vdW-DF3-opt2 predicts that Al3Cu2Ir (Cmmm, no. 65) has an average DOS within approximately ±0.2 eV of the Fermi level of 0.248 states/eV per atom.

hybrid DFT (HSE06) gives Hf2Sn (I4/mcm, no. 140) an average DOS within approximately ±0.2 eV of the Fermi level of 0.252 states/eV per atom.

DFT (LDA) gives B2 CoGa (Pm-3m, no. 221) ((111) biaxial strain, ε = +3%) an average DOS within approximately ±0.2 eV of the Fermi level of 0.726 states/eV per atom, an average electron speed at the Fermi level of 2.660 10⁵ m/s, an E(ε) − E(0) of 25.39 meV per atom and a ⟨σ∥⟩ (tension positive) of 11.77 GPa.

DFT (r2SCAN) gives Al3Ti4 (P6/mmm, no. 191) (under +4.5% shear between [1-100] and [0001]) an average DOS within approximately ±0.2 eV of the Fermi level of 0.547 states/eV per atom, an E(ε) − E(0) of 9.883 meV per atom and a tangential stress of 4.316 GPa.

DFT (LDA) predicts that CsCl-type cobalt monosilicide (Pm-3m, no. 221) has an average DOS within approximately ±0.2 eV of the Fermi level of 0.996 states/eV per atom, an average electron speed at the Fermi level of 2.576 10⁵ m/s, a spin polarization ratio near the Fermi energy of -29.50 % and a maximum local spin moment of 0.225 μB.

HSEsol+SOC gives Al3MoY2 (R-3m, no. 166) (with the lattice vectors of Sc2MoAl3) an average DOS within approximately ±0.2 eV of the Fermi level of 0.501 states/eV per atom.

DFT-PBEsol predicts that CuNiTiZn (F-43m, no. 216) has an average DOS within approximately ±0.2 eV of the Fermi level of 0.798 states/eV per atom, an average electron speed at the Fermi level of 2.945 10⁵ m/s, a shear modulus (VRH average) of 55.83 GPa, a Young's modulus (Voigt–Reuss–Hill average) of 150.4 GPa, an elastic constant C11 of 195.6 GPa and an elastic constant C12 of 147.8 GPa.

DFT-PBEsol predicts that fluorite-type PtAl2 (Fm-3m) (+3.38% shear strain between [001] and [110]) has an average DOS within approximately ±0.2 eV of the Fermi level of 0.394 states/eV per atom, an average electron speed at the Fermi level of 9.824 10⁵ m/s, an E(ε) − E(0) of 2.935 meV per atom and a tangential stress of 1.537 GPa.

AM05 predicts that Ti (P6/mmm) (-1.2% uniaxial strain along [1-100]) (remark: doubtful: the average over energy may be far from the value at the Fermi level itself, and can even change the other way) has an average DOS within approximately ±0.2 eV of the Fermi level of 0.997 states/eV per atom.

hybrid DFT (HSE06) predicts that Cu4InSn (F-43m, no. 216) has an average DOS within approximately ±0.2 eV of the Fermi level of 0.196 states/eV per atom.

MGGAC predicts that Al2Au2BaMg (P-3m1, no. 164) has an average DOS within approximately ±0.2 eV of the Fermi level of 0.399 states/eV per atom.

DFT-PBEsol gives Ga2NiRhSr (I-4m2, no. 119) an average DOS within approximately ±0.2 eV of the Fermi level of 0.394 states/eV per atom, a shear modulus (VRH average) of 40.94 GPa, a Young's modulus (Voigt–Reuss–Hill average) of 104.9 GPa, an elastic constant C11 of 131.1 GPa, an elastic constant C12 of 64.10 GPa and an elastic constant C13 of 57.56 GPa.

BLYP gives Mn2PdZr3 (P4/mmm, no. 123) an average DOS within approximately ±0.2 eV of the Fermi level of 0.585 states/eV per atom.

DFT (r2SCAN) gives iridium(IV) oxide (P42/mnm, no. 136) an average DOS within approximately ±0.2 eV of the Fermi level of 0.472 states/eV per atom, a ħω_p (directional average) of 3.909 eV, a bare in-plane plasma frequency ωp,ab of 4.233 eV, a Drude plasma energy ħω_p along the c axis of 3.161 eV, a (ρλ)_avg over directions of 12.02 10⁻¹⁶ Ω m² and a product of resistivity and electron mean free path in the ab plane of 10.68 10⁻¹⁶ Ω m².

HSE12s+SOC predicts that C49 zirconium disilicide has an average DOS within approximately ±0.2 eV of the Fermi level of 0.207 states/eV per atom.

HSEsol predicts that Co2Si3 (P-3m1, no. 164) has an average DOS within approximately ±0.2 eV of the Fermi level of 0.212 states/eV per atom.